{"formula": "Au4Ca3SrSb4", "sg": "Fmm2", "xc": "PBEsol", "remark": "doubtful: the cell and its end members may not have kept one structure", "formation energy referenced to the P-6m2 phases of SrAuSb and CaAuSb [meV per atom]": 5.322}